DFT results

With HSE06+D3(BJ), we obtain for a neutral Sn-on-Pt antisite defect (SnPt) in monoclinic SnPtS3Se (space group #8) (36-atom simulation cell, with respect to the elemental phases) (remark: doubtful: it includes the strain energy of another functional's geometry) a defect formation energy of -0.52 eV.